DFT results

Calculations on Cd2CaAs2 [P-3m1] (under biaxial strain of +3% in the (0001) plane) with GGA-PBE yield a calculated energy gap of 0.0 eV. Calculations on Ta3Mo5 [Pmmm] with r2SCAN meta-GGA yield a calculated energy gap of 0.0 eV. With r2SCAN+rVV10, we obtain for a sheet of tin selenide (lattice fixed to that of GeSe) a calculated energy gap of 1.1 eV. With HSE06@PBE, we obtain for Ta2LiRbO6 [Fm-3m] (pressurized to 10 GPa) a calculated energy gap of 4.1 eV. With HSE06@PBE, we obtain for Al2PAs [R3m] a calculated energy gap of 2.1 eV. With GLLB-SC, we obtain for Zn3S2Se [I-4m2] (-1% biaxial strain in the (001) plane) a calculated energy gap of 3.0 eV. With PW91, we obtain for VSn2 [P6422] (+1.2% uniaxial strain along [0001]) a calculated energy gap of 0.0 eV. Calculations on W2KSe4 [Fd-3m] (pressurized to 3 GPa) with GGA-PBEsol yield a calculated energy gap of 0.0 eV. Calculations on Ge2ZrTiO6 [Pmm2] with PBE0 yield a calculated energy gap of 3.3 eV. Calculations on a sheet of PbSeO3 with PBE0@PBE yield a calculated energy gap of 5.7 eV. Calculations on a sheet of molybdenum ditelluride (+4.8% uniaxial strain along the shortest lattice vector, other dimensions fixed) with PBE0@PBE yield a calculated energy gap of 2.2 eV. Calculations on MoTeSe [R3m] (+3% biaxial strain in the (0001) plane, other dimensions held) with PBE+rVV10L yield a calculated energy gap of 0.5 eV. With HSE06@PBE, we obtain for tin monoxide [Pmn21] (under biaxial strain of -0.5% in the (010) plane) a calculated energy gap of 2.0 eV. Experiment gives unstrained SnO (P4/nmm) a band gap of 0.7 eV. Calculations on SnHfSe4 [P-3m1] (pressurized to 6 GPa) with PBE+D3(BJ) yield a calculated energy gap of 0.0 eV. Calculations on Sc6GaC2Bi [P4/mmm] with TPSS yield a calculated energy gap of 0.0 eV. With HSE06 hybrid DFT, we obtain for a sheet of MnClI (remark: not the ground state) a calculated energy gap of 3.0 eV. With PBE0@PBE, we obtain for AlMgSe2I [P2/m] (+3.6% [001]/[010] shear strain) (remark: doubtful: the k-points may have missed a band edge, or a crossing of bands) a calculated energy gap of 2.6 eV. With PBE0, we obtain for cubic strontium titanate [Pm-3m] (under biaxial strain of -0.8% in the (001) plane) a calculated energy gap of 4.1 eV. In experiments on unstrained SrTiO3 (perovskite, Pm-3m), the band gap is 3.3 eV. With GW (G₀W₀@PBE), we obtain for RbCs2I3 [I4/mmm] a calculated energy gap of 6.1 eV. Calculations on PtSb4 [Ccce] with GGA-PBE yield a calculated energy gap of 0.0 eV. Calculations on CuPdCoFe [Pmmm] with LAK yield a calculated energy gap of 0.0 eV. With GGA-PBEsol, we obtain for Mo2WZrN4 [P2/m] a calculated energy gap of 0.0 eV. Calculations on a sheet of ordered WSe0.5Te1.5 (uniaxial strain of +3% in the sheet plane, transverse to the shortest primitive vector, no Poisson relaxation) with HSE06@PBE yield a calculated energy gap of 1.5 eV. Calculations on MgSnSTe [R3m] (under biaxial strain of -1.5% in the (0001) plane) with HSE06@PBE yield a calculated energy gap of 0.4 eV.